compound & space group & case & functional & remark & result \\
\hline
cubic AlMo$_3$ & Pm$\bar{3}$n, cubic & freestanding (100) thin film (t = 1.18 nm), 9-layer slab, Al/Mo-terminated on both sides, transport along the lower-conductivity in-plane <100> direction at 300 K & r²SCAN & not checked against measurements & ballistic conductance per width (Fermi level shifted by -0.2 eV) 9.84 G₀/nm; ballistic conductance per width (Fermi level shifted by -0.1 eV) 9.38 G₀/nm; ballistic conductance per width (Fermi level shifted by +0.1 eV) 8.63 G₀/nm; ballistic conductance per width (Fermi level shifted by +0.2 eV) 9.21 G₀/nm \\
tetragonal diplatinum silicide & I4/mmm, tetragonal & freestanding (112) thin film (t = 0.2 nm), 1 atom thick, at 300 K, current in the [1$\bar{1}$0] direction & r²SCAN & not checked against measurements & ballistic conductance per width 2.95 G₀/nm; ballistic conductance per cross-sectional area 1.12 ×10¹⁵ S/m²; ratio to the bulk's ballistic conductance per area 2.08; ratio to the bulk's conductivity (at the same constant relaxation time) 2.24 \\
cubic elemental silver & Fm$\bar{3}$m, cubic & freestanding (111) thin film (t = 1.19 nm), 5 atomic layers thick, top surface covered by an ordered chlorine overlayer at 6.9 atoms nm⁻², T = 300 K, current ∥ [1$\bar{2}$1] & RPBE on rescaled r²SCAN geometries & not checked against measurements; the adsorbed atoms are so close that they probably repel and overlap & ballistic conductance per width (Fermi level shifted by -0.2 eV) 11.9 G₀/nm; ballistic conductance per width (Fermi level shifted by -0.1 eV) 11.4 G₀/nm; ballistic conductance per width (Fermi level shifted by +0.1 eV) 10.8 G₀/nm; ballistic conductance per width (Fermi level shifted by +0.2 eV) 10.1 G₀/nm \\
tetragonal Al$_3$Hf & I4/mmm, tetragonal & freestanding (112) thin film (t = 0.94 nm), D0₂₂ structure, 4 atomic layers, 300 K, current along [11$\bar{1}$] & r²SCAN & not checked against measurements & ballistic conductance per width 4.94 G₀/nm; ballistic conductance per cross-sectional area 0.408 ×10¹⁵ S/m²; ratio to the bulk's ballistic conductance per area 0.841; ratio to the bulk's conductivity (at the same constant relaxation time) 0.499 \\